Calculated properties

CdInSbTe [I2₁2₁2₁]; r²SCAN+rVV10; computed least direct gap: 0.54 eV